Computed values

| Formula | System | Functional | Remark | Result |
|---|---|---|---|---|
| vacancy-compensated Mg-doped Pca2₁ ZrO2, Mg on 3.12% of cation sites and vacancies on 1.56% of O sites | stress-free, one quasi-random Zr31MgO63 cell | DFT-r2SCAN | - | direction-averaged clamped-strain static permittivity 25.7; ε11^S (static, a = long axis) 21.5; strain-clamped static dielectric constant εbb 27.3; polar-axis (c) static dielectric constant, strain-clamped 28.3 |
| (Ga, Ta) co-doped SrTiO3 perovskite (1 Ga and 1 Ta on Ti sites per 4 f.u.) | lowest arrangement found, stress-free, space group P4, pseudocubic axes a ≤ b ≤ c, single domain at 0 K and fixed strain | r2SCAN+rVV10 with PBEsol's Born charges and ε∞ | this method missed its lab check; functionals disagree on whether it's polar; the cell is polar, so this may be a frozen ferroelectric's response; omits the quantum motion that keeps real SrTiO3 non-polar | ⟨εs⟩ 84.0; εa(0) 75.9; static dielectric constant along b 75.9; static dielectric tensor component εcc 100 |
| vacancy-compensated Ga-doped Pca2₁ ZrO2, Ga on 6.25% of cation sites and vacancies on 1.56% of O sites | (001) film at -2% biaxial strain, one quasi-random Zr30Ga2O63 cell | DFT-PBEsol | not checked against measurements | direction-averaged clamped-strain static permittivity 28.0; κ along the surface normal of the film (static, fixed strain) 35.9; ⟨ε∞⟩ 5.45; ε11^S (static, a = long axis) 21.5; strain-clamped static dielectric constant εbb 26.6; polar-axis (c) static dielectric constant, strain-clamped 35.9 |
| Al/F co-substituted polar orthorhombic ZrO2, Al at 12.5% of the cation sublattice and F at 6.25% of the anion sublattice | stress-free, one quasi-random Zr28Al4O60F4 cell | DFT-PBEsol | the polar phase is strongly distorted; a more distorted form of the stress-free polar phase is lower; linear only in small fields | direction-averaged clamped-strain static permittivity 32.0; ε11^S (static, a = long axis) 20.2; strain-clamped static dielectric constant εbb 31.7; polar-axis (c) static dielectric constant, strain-clamped 44.0 |
| monoclinic (P21/c) HfO2 with Mo on 12.5% of the cation sites and compensating vacancies on 6.25% of the cation sites | stress-free, one quasi-random Hf26Mo4O64 cell | DFT-PBEsol | - | direction-averaged clamped-strain static permittivity 20.3; smallest principal component of the clamped static dielectric tensor 16.6; middle principal static relative permittivity at fixed strain 21.9; maximum principal static dielectric constant, strain-clamped 22.5 |
| t-phase Hf0.5Zr0.5O2 (P42/nmc) with 9.38% Co (cation-site basis) and 4.69% compensating O vacancies (O-site basis) | stress-free, one quasi-random Zr15Hf14Co3O61 cell | DFT-PBEsol | the same calculation in r2SCAN+rVV10 missed its lab check; the tetragonal cell is distorted, and is tetragonal only on average; the gap is narrow, which makes responses unsure | direction-averaged clamped-strain static permittivity 30.5; smallest principal component of the clamped static dielectric tensor 23.3; middle principal static relative permittivity at fixed strain 30.3; maximum principal static dielectric constant, strain-clamped 38.0 |
| HfO2 with the monoclinic P21/c structure and 6.25% cationic substitution by Si | clamped to the polar phase's (111) plane at -3% biaxial strain, in its own lowest orientation, one quasi-random Hf30Si2O64 cell | DFT-PBEsol | not checked against measurements; the monoclinic phase is strongly distorted | direction-averaged clamped-strain static permittivity 20.3; out-of-plane static dielectric constant at constant strain, long axis about 55° and twofold axis about 55° off the film normal, the normal lying in its acute angle 19.2; ⟨ε∞⟩ 4.88; smallest principal component of the clamped static dielectric tensor 15.4; middle principal static relative permittivity at fixed strain 19.9; maximum principal static dielectric constant, strain-clamped 25.5 |
| t-phase Hf0.5Zr0.5O2 (P42/nmc) with 6.25% Yb (cation-site basis) and 1.56% compensating O vacancies (O-site basis) | stress-free, one quasi-random Hf15Zr15Yb2O63 cell | DFT-r2SCAN | the same calculation in r2SCAN+rVV10 missed its lab check | direction-averaged clamped-strain static permittivity 58.7; smallest principal component of the clamped static dielectric tensor 20.1; middle principal static relative permittivity at fixed strain 65.4; maximum principal static dielectric constant, strain-clamped 90.6 |
| (111)-stacked superlattice of perovskite-structured SrTiO3 and SrSnO3 | 1 and 1 cation planes in turn, stress-free, space group P21/c, pseudocubic axes a ≤ b ≤ c, single domain at 0 K and fixed strain | r2SCAN+rVV10 with PBEsol's Born charges and ε∞ | this method missed its lab check; omits the quantum motion that keeps real SrTiO3 non-polar | ⟨εs⟩ 28.5; out-of-plane static dielectric constant 27.0; εa(0) 28.4; static dielectric constant along b 28.5; static dielectric tensor component εcc 28.5 |
| perovskite-phase SrTiO3 with Ba occupying 4 of the Sr sites in 8 formula units | one quasi-random cell, (001) film clamped to the lattice of SrMoO3, space group Cc, pseudocubic axes a ≤ b, single domain at 0 K and fixed strain | DFT-PBEsol | the same calculation in r2SCAN+rVV10 missed its lab check; functionals disagree over twofold along one direction; for one orientation of the dopants; the cell is polar, so this may be a frozen ferroelectric's response; omits the quantum motion that keeps real SrTiO3 non-polar | ⟨εs⟩ 134; out-of-plane static dielectric constant 224; εa(0) 89.6; static dielectric constant along b 89.6; static dielectric tensor component εcc 224 |
| NaCl-type MgO with 2 Be substituted for Mg per 16 formula units | one quasi-random cell, (001) film at 0% biaxial strain, space group Cm, pseudocubic axes a ≤ b, single domain at 0 K and fixed strain | DFT-PBEsol | the same calculation in r2SCAN+rVV10 missed its lab check; r2SCAN+rVV10 misses the rise in permittivity seen in real (Be,Mg)O films | ⟨εs⟩ 10.3; out-of-plane static dielectric constant 10.1; εa(0) 10.1; static dielectric constant along b 10.9; static dielectric tensor component εcc 10.1 |
| monoclinic (P21/c) HfO2 with Ti on 37.5% of the cation sites | stress-free, one quasi-random Hf20Ti12O64 cell | DFT-r2SCAN | - | direction-averaged clamped-strain static permittivity 24.2; smallest principal component of the clamped static dielectric tensor 17.4; middle principal static relative permittivity at fixed strain 24.1; maximum principal static dielectric constant, strain-clamped 31.2 |
| t-phase Hf0.5Zr0.5O2 (P42/nmc) with 18.8% Eu (cation-site basis) and 4.69% compensating O vacancies (O-site basis) | stress-free, one quasi-random Hf13Zr13Eu6O61 cell | DFT-HSE06 | the same calculation in r2SCAN+rVV10 missed its lab check; the tetragonal cell is distorted, and is tetragonal only on average; nearer to cubic than to tetragonal | direction-averaged clamped-strain static permittivity 30.0; smallest principal component of the clamped static dielectric tensor 26.8; middle principal static relative permittivity at fixed strain 30.1; maximum principal static dielectric constant, strain-clamped 33.0 |
| Lu-doped monoclinic Hf0.5Zr0.5O2 (P21/c) with Lu on 6.25% of cation sites and charge-compensating vacancies on 1.56% of O sites | clamped to the polar phase's (111) plane at +2% biaxial strain, in its own lowest orientation, one quasi-random Hf15Zr15Lu2O63 cell | r2SCAN+rVV10 | not checked against measurements | direction-averaged clamped-strain static permittivity 19.3; out-of-plane static dielectric constant (constant strain, long axis ~55° and twofold axis ~55° from the film normal, normal inside the obtuse angle) 19.8; ⟨ε∞⟩ 4.80; smallest principal component of the clamped static dielectric tensor 16.6; middle principal static relative permittivity at fixed strain 20.2; maximum principal static dielectric constant, strain-clamped 21.2 |
| t-phase HfO2 (P42/nmc) with 6.25% Sr (cation-site basis) and 3.12% compensating O vacancies (O-site basis) | clamped to the polar phase's (111) plane at 0% biaxial strain, in its own lowest orientation, one quasi-random Hf30Sr2O62 cell | r2SCAN+rVV10 | this method missed its lab check; the tetragonal cell is distorted, and is tetragonal only on average; linear only in small fields | direction-averaged clamped-strain static permittivity 30.5; clamped out-of-plane static dielectric constant, with the fourfold axis tilted about 55° from the normal 34.3; smallest principal component of the clamped static dielectric tensor 22.7; middle principal static relative permittivity at fixed strain 32.8; maximum principal static dielectric constant, strain-clamped 36.0 |
| monoclinic (P21/c) HfO2 with Ca on 3.12% of the cation sites and compensating vacancies on 1.56% of the O sites | clamped to the polar phase's (001) plane at +2% biaxial strain, in its own lowest orientation, one quasi-random Hf31CaO63 cell | DFT-PBEsol | not checked against measurements | direction-averaged clamped-strain static permittivity 18.0; out-of-plane static dielectric constant at constant strain, long and twofold axes lying in the film plane 20.3; ⟨ε∞⟩ 4.87; smallest principal component of the clamped static dielectric tensor 15.2; middle principal static relative permittivity at fixed strain 18.3; maximum principal static dielectric constant, strain-clamped 20.4 |
| polar orthorhombic (Pca21) HfO2 with Ce on 12.5% of the cation sites, with the dopants filling adjacent cation planes in turn, normal to the polar phase's c axis | stress-free, Hf28Ce4O64 cell | r2SCAN+rVV10 | - | direction-averaged clamped-strain static permittivity 23.7; ε11^S (static, a = long axis) 21.0; strain-clamped static dielectric constant εbb 24.9; polar-axis (c) static dielectric constant, strain-clamped 25.2 |
| polar orthorhombic (Pca21) ZrO2 with Zn on 3.12% of the cation sites and W on 3.12% of the cation sites | stress-free, one quasi-random Zr30ZnWO64 cell | r2SCAN+rVV10 | - | direction-averaged clamped-strain static permittivity 26.2; ε11^S (static, a = long axis) 22.1; strain-clamped static dielectric constant εbb 28.0; polar-axis (c) static dielectric constant, strain-clamped 28.4 |
| t-phase HfO2 (P42/nmc) with 12.5% Lu (cation-site basis) and 3.12% compensating O vacancies (O-site basis) | stress-free, one quasi-random Hf28Lu4O62 cell | DFT-HSE06 | the same calculation in r2SCAN+rVV10 missed its lab check; the tetragonal cell is distorted, and is tetragonal only on average | direction-averaged clamped-strain static permittivity 24.7; smallest principal component of the clamped static dielectric tensor 23.9; middle principal static relative permittivity at fixed strain 24.9; maximum principal static dielectric constant, strain-clamped 25.3 |
| perovskite-phase SrTiO3 with Ba occupying 4 of the Sr sites in 8 formula units | one quasi-random cell, (001) film at -2% biaxial strain, space group P42mc, pseudocubic axes a ≤ b, single domain at 0 K and fixed strain | DFT-PBEsol | the same calculation in r2SCAN+rVV10 missed its lab check; for one orientation of the dopants; the cell is polar, so this may be a frozen ferroelectric's response; omits the quantum motion that keeps real SrTiO3 non-polar | ⟨εs⟩ 83.9; out-of-plane static dielectric constant 30.0; εa(0) 111; static dielectric constant along b 111; static dielectric tensor component εcc 30.0 |
| t-phase Hf0.5Zr0.5O2 (P42/nmc) with 6.25% Y (cation-site basis) and 1.56% compensating O vacancies (O-site basis) | clamped to the polar phase's (001) plane at +3% biaxial strain, in its own lowest orientation, one quasi-random Hf15Zr15Y2O63 cell | DFT (LDA) | the same calculation in r2SCAN+rVV10 missed its lab check; the tetragonal cell is distorted, and is tetragonal only on average | direction-averaged clamped-strain static permittivity 31.3; static permittivity normal to the film at fixed strain, with its fourfold axis in the film's plane 28.6; smallest principal component of the clamped static dielectric tensor 18.5; middle principal static relative permittivity at fixed strain 27.7; maximum principal static dielectric constant, strain-clamped 47.7 |
| perovskite-phase SrTiO3 with Ca occupying 4 of the Sr sites in 8 formula units | one quasi-random cell, (001) film at -2% biaxial strain, space group P42mc, pseudocubic axes a ≤ b, single domain at 0 K and fixed strain | DFT-PBEsol | the same calculation in r2SCAN+rVV10 missed its lab check; the perovskite cell's tilts and polarity may come from its cation order; a very soft mode makes the permittivity uncertain normal to the film; for one orientation of the dopants; the cell is polar, so this may be a frozen ferroelectric's response; omits the quantum motion that keeps real SrTiO3 non-polar | ⟨εs⟩ 64.2; out-of-plane static dielectric constant 34.2; εa(0) 79.1; static dielectric constant along b 79.1; static dielectric tensor component εcc 34.2 |
| monoclinic (P21/c) ZrO2 with Si on 6.25% of the cation sites and uncompensated vacancies on 3.12% of the O sites | stress-free, one quasi-random Zr30Si2O62 cell | DFT-HSE06 | not checked against measurements | direction-averaged clamped-strain static permittivity 19.8; ⟨ε∞⟩ 4.80; smallest principal component of the clamped static dielectric tensor 16.3; middle principal static relative permittivity at fixed strain 19.4; maximum principal static dielectric constant, strain-clamped 23.6 |
| a (110) superlattice of rutile TiO2 and SnO2 | 3 and 1 cation planes in turn, stress-free, space group P1, the ideal rutile cell's axes a ≤ b, single domain at 0 K and fixed strain | DFT-PBEsol | the same calculation in r2SCAN+rVV10 missed its lab check; the rutile cell can't hold a distortion that may lower it; the cell is polar, so this may be a frozen ferroelectric's response; undoped rutile TiO2 comes out much too soft | ⟨εs⟩ 139; out-of-plane static dielectric constant 47.7; εa(0) 45.9; static dielectric constant along b 44.2; static dielectric tensor component εcc 326 |